optB88-vdW on rev-vdW-DF2 geometries predicts that an ordered monolayer of the carboxylic acid C9H18O2 (R-COOH → RCOO* + ½ H2, R = octyl) on pristine Ag(111) (remark: not checked against measurements; a small difference, which magnifies errors) has a ΔE_rxn per additional molecule for a coverage change from 3.97 to 4.63 nm⁻² (exothermic if negative) of -1.1 eV and a ΔE_rxn per additional molecule for a coverage change from 4.63 to 5.56 nm⁻² (exothermic if negative) of -1.7 eV.

PBEsol on r2SCAN geometries predicts that the recoil ejection of F from the surface of hydrogen-terminated silicon (100)-(2×1) with singly capped dimer atoms and 3.4 × 10¹⁴ cm⁻² of fluorine in place of hydrogen (F knocked outward at 0° to the surface normal, no atom higher, 1 F-Si bond to the substrate, 1.18 nm² supercell at 0 K) (remark: the same calculation in r2SCAN missed its lab check on differences between elements' cohesive energies) has a neutral F removal energy at frozen geometry of 6.17 eV.

RPBE on rev-vdW-DF2 geometries predicts that K adatom on a free-standing 1H-NbS2 monolayer with a V_S2 column vacancy (top and bottom S of the same column missing) (remark: the same calculation in r2SCAN+rVV10 missed its lab check; a site away from the opening is lower) has a depth of the deepest binding site below the free-atom energy (positive if bound) of 2.91 eV and a ΔE at the most stable site, relative to an adatom on the defect-free sheet of 0.26 eV.

LC-ωPBE gives a carbon dangling bond back-bonded to three silicon atoms near the interface of SiO2 on the polar basal faces of 4H-SiC (model #3) (0.8 Å into the 4H-SiC from interface 2, the C face, (000-1), of 4H-SiC against SiO2, total charge 0, reaction: C• + H2 → C-H + H) (remark: one path at one site in one model; the same calculation in HSE06 missed its lab check) a ΔE‡ (forward) of 0.12 eV, a reverse energy barrier of 0.41 eV and an EFS − EIS of -0.29 eV.

r2SCAN predicts that crystalline silicon (Fd-3m) with 7.7×10²⁰ cm⁻³ of aluminum impurities occupying 1.56% of the lattice sites (periodic charge-neutral doping, pristine r2SCAN lattice constants, SOC not included) (remark: not checked against measurements) has a Fermi-surface band velocity as a fraction of the undoped band's, corrected for folding by the dopant superlattice of 0.98, a Bloch character of the unfolded band at the Fermi energy of 87 %, a projection of the band onto Al atoms at the Fermi surface of 4.2 % and a pre-doping band weight on the replaced atom at EF of 1.6 %.

PBEsol + Landauer transport predicts that bcc Mo Σ33 (33.6°) asymmetric grain boundary (-2 -13 5)/(-3 -3 2) with an C interstitial (site ranked 8 of 76 by stability with a machine-learned interatomic potential (1 = most stable), 0.72 solute atoms/nm²) (remark: the same calculation in r2SCAN missed its lab check on pure metals' clean boundaries) has a solute-induced increase in specific grain boundary resistance of 0.001 fΩ m², a RA product of 0.814 fΩ m², an average reflection probability R for electrons incident from the (-2 -13 5) grain of 50.9 %, an average reflection probability R for electrons incident from the (-3 -3 2) grain of 50.1 % and an area-normalised Landauer conductance, G/A of 0.6206 ×10¹⁵ S/m².

transition-state theory on HSE06-D3(BJ)//r2SCAN+rVV10 gives the reaction N-H* + WCl5 → N-WCl4* + HCl (first ligand exchange) on β-Si3N4(0001) surface with 6.0 NH2/nm² and 6.0 NH/nm² (surface cell area 1.50 nm²) (remark: r2SCAN+rVV10 missed its lab check on barriers; a lower path may exist) a base-10 logarithm of the rate constant (s⁻¹) at 100 °C, with an intermediate as the initial state of 5.7, a base-10 logarithm of the rate constant (s⁻¹) at 200 °C, with an intermediate as the initial state of 7.1, a base-10 logarithm of the rate constant (s⁻¹) at 300 °C, with an intermediate as the initial state of 8.0 and a base-10 logarithm of the rate constant (s⁻¹) at 400 °C, with an intermediate as the initial state of 8.7.

RPBE//rev-vdW-DF2 predicts that C2H5 overlayer on CoAl(110) with both Al and Co exposed (0.91 nm² surface supercell) (remark: not checked against measurements) has an integral formation energy per adsorbate at 1.1 nm⁻², CH4(g)/H2(g) references of 1.75 eV, an integral formation energy per adsorbate at 2.2 nm⁻², CH4(g)/H2(g) references of 1.76 eV, an integral formation energy per adsorbate at 3.3 nm⁻², CH4(g)/H2(g) references of 1.82 eV, an integral formation energy per adsorbate at 4.4 nm⁻², CH4(g)/H2(g) references of 1.84 eV, an integral formation energy per adsorbate at 5.5 nm⁻², CH4(g)/H2(g) references of 2.02 eV and an integral formation energy per adsorbate at 6.6 nm⁻², CH4(g)/H2(g) references of 2.19 eV.

transition-state theory on r2SCAN+rVV10 predicts that the reaction AlMe2(OiPr) → AlMe(OiPr)* + Me* (AlMe2(OiPr) = isopropoxodimethylaluminium) on bare Cu(111) (0.88 nm² cell, gas at 10 Pa) (remark: this method missed its lab check on sticking probabilities; the product can fall back, so it assumes a further step that takes 1 s) has a lg(r_net / s⁻¹) per site, competing pathways excluded, T = 150 °C of -1.2, a lg(r_net / s⁻¹) per site, competing pathways excluded, T = 250 °C of -1.2, a lg(r_net / s⁻¹) per site, competing pathways excluded, T = 350 °C of -2.8 and a lg(r_net / s⁻¹) per site, competing pathways excluded, T = 450 °C of -4.4.

r2SCAN predicts that zinc monoxide (ZnO) (P6_3mc) (wurtzite-type, sheared along [-12-10] on (10-11) with the remaining stresses relaxed to zero) has a d_min(Zn–O) at peak stress (neighbor pairs of the unstrained lattice) of 1.98 angstrom and a d_max(Zn–O) at peak stress over pairs that are neighbors at zero strain of 2.00 angstrom.

transition-state theory with Eckart tunneling on CCSD(T)//ωB97X-D3(BJ) predicts that the gas-phase reaction NbBr5 + HCl → NbBr4Cl + HBr (remark: the same calculation in ωB97M-V missed its lab check on rates; its basis overbinds saddles with such heavy atoms, so the barrier is probably too low) has a log10 of the bimolecular rate constant in cm³/(molecule·s) at 100 °C (high-pressure limit) of -16.6, a log10 of the bimolecular rate constant in cm³/(molecule·s) at 200 °C (high-pressure limit) of -15.9, a log10 of the bimolecular rate constant in cm³/(molecule·s) at 300 °C (high-pressure limit) of -15.4 and a log10 of the bimolecular rate constant in cm³/(molecule·s) at 400 °C (high-pressure limit) of -15.0.

PBEsol ΔSCF on r2SCAN+rVV10 geometries predicts that an Al atom (bonded to 3 C, and to O of the surface) of intact adsorbed AlMe3 on clean amorphous InGaZnO4 surface (coverage 0.86 × 10¹⁴ cm⁻²) (remark: its lab check passed, but had no case like this; one small patch, and a learned potential made the glass; its calibration, in a metal, may not carry over; at best metastable, as a reacted form is lower) has an Al 2p3/2 BE (vs. E_vac of the adsorbate-free surface, one-point calibration to experiment) of 78.67 eV.

r2SCAN+rVV10//rev-vdW-DF2 predicts that SiBr2Cl2* → SiBr2Cl* + Cl* on the Si-terminated tetragonal MoSi2(112) surface (remark: the same calculation in rev-vdW-DF2 missed its lab check) has an activation energy (Ea) relative to the adsorbed reactant state of 0.93 eV and an apparent activation barrier, referenced to the gas-phase reactant of 0.42 eV.

rev-vdW-DF2 with HSE06 band edges gives Cl on N's site in Si2ON2 (Cmc21) (with the pure elements as reservoirs) (remark: not converged with the cell's size; not checked against measurements) a defect formation energy at mid-gap of 4.93 eV and a stable charge state q at midgap EF of 0.00 e.

HSE06 (partly with r2SCAN force constants) + T-matrix and Boltzmann transport predicts that zinc substituting for gallium (Zn_Ga) in β-gallia (tetrahedral Ga site, -1 charge state, free-carrier scattering neglected, directionally averaged) (remark: the same calculation in r2SCAN missed its lab check on dopants that give free carriers; the defect's scattering is probably a little low) has a κL at 300 K with 1 × 10¹⁷ defects/cm³ of 16.2 W/m-K, a 300 K lattice thermal conductivity at a defect density of 1E18 cm-3 of 16.2 W/m-K, a lattice thermal conductivity at 300 K for a defect concentration of 1 × 10¹⁹ cm⁻³ of 16.2 W/m-K, a κL at 300 K with 1 × 10²⁰ defects/cm³ of 15.5 W/m-K and a phonon thermal conductivity at 300 K and a defect density of 1 × 10²¹ cm⁻³ of 12.0 W/m-K.

transition-state theory on ωB97M-V//PBE0-D3(BJ) predicts that the gas-phase reaction As(OEt)3 → As(OH)(OEt)2 + C2H4 (remark: not checked against measurements) has a log10(k∞/s⁻¹) at 200 °C of -14.6, a log10(k∞/s⁻¹) at 300 °C of -9.7 and a log10(k∞/s⁻¹) at 400 °C of -6.2.

PBE0-D3(BJ)//ωB97X-D3(BJ) predicts that the gas-phase reaction HfCl4 + cyclo[CH2SiH2CH2SiH2] → Hf(CH2SiH2CH2SiH2Cl)Cl3 (second reactant: a molecular model of a carbosilane ring of two Si; surface modeled: a low-k organosilicate) (remark: not checked against measurements; the new group bends back onto the metal, which a surface may not allow; the bond is only partly broken in the product) has a ΔH_rxn at 298 K of -20.9 kJ mol⁻¹.

scalar-relativistic r2SCAN gives a neutral H atom interacting with a neutral He atom in vacuum (most stable electronic state found, E = 0 for the dissociated atoms) (remark: not checked against measurements) an interaction energy at a separation of 0.05 Å of 468.7 eV, an interaction energy at a separation of 0.07 Å of 306.8 eV, an interaction energy at a separation of 0.1 Å of 188.0 eV, an interaction energy at a separation of 0.125 Å of 134.5 eV, an interaction energy at a separation of 0.15 Å of 100.3 eV and an interaction energy at a separation of 0.2 Å of 60.42 eV.

LAK on r2SCAN geometries gives an O atom (bonded to 2 In and 2 Zn; 3.01 Å from the defect) at an O vacancy holding one H (charge -1; as H on metal; the missing O was bonded to 2 In, 1 Ga and 1 Zn; nearest metals Ga at 1.9 Å, Zn at 1.9 Å, In at 2.1 Å, In at 2.3 Å and In at 3.7 Å) in amorphous In-Ga-Zn-O (In:Ga:Zn = 3:1:2) (remark: such values missed their lab check; a learned potential made the glass; metals trap two of the electrons, and in HSE06 such forms are almost never as stable as charge +1) an electric quadrupole coupling constant C_Q of the O-17 nucleus of 2.12 MHz.

PBEsol predicts that polar orthorhombic (Pca21) Hf0.5Zr0.5O2 with Al on 6.25% of the cation sites and compensating vacancies on 1.56% of the O sites ((001) film at -1% biaxial strain, one quasi-random Hf15Zr15Al2O63 cell) (remark: not checked against measurements) has a mean static relative permittivity at constant strain of 25.5, an εzz^S (static, z along the film normal) of 29.6, an ε∞ (mean) of 5.22, a long-axis (a) static dielectric constant, strain-clamped of 21.2, an ε22(0), electronic plus ionic, at fixed strain of 25.6 and a static dielectric constant parallel to the polarization axis c at constant strain of 29.6.

HSE06 on r2SCAN+rVV10 geometries gives wurtzite Al0.75Sc0.25N doped with 8.33% La on the cation sites (ε = +2% (biaxial), (0001) film, Al32Sc12La4N48 SQS supercell, collective wurtzite-to-wurtzite inversion via the layered-hexagonal geometry) a calculated energy gap (at the transition state) of 2.51 eV.

transition-state theory on optB88-vdW//r2SCAN+rVV10 predicts that HfCl4 adsorbed on a full inhibitor layer of 3-hexyne (bound by hexyne + H* → C6H11*; 2.8 per nm²), less one molecule per cell, on Cu native-oxide surrogate, Cu2O(100) with 5.6 bridging OH per square nanometer (cell footprint 1.43 nm², gas pressure set to 10 Pa) (remark: not checked against measurements; with estimated vibrations) has a base-10 logarithm of the equilibrium fractional coverage of the intact adsorbate at 250 °C, without reactions of -1.3.

CCSD(T)//ωB97X-D3(BJ) gives the electron-induced loss of a singly charged fluorine cation from gas-phase VF3 leaving neutral VF2 and 2 free electrons (remark: not checked against measurements) a 0 K thermochemical limit for the reaction of 22.56 eV.

r2SCAN+rVV10//rev-vdW-DF2 gives the elementary step CH3N* + * → CH3* + N* on Ir(111) (remark: not checked against measurements) a ΔrE for separately adsorbed species of 0.30 eV.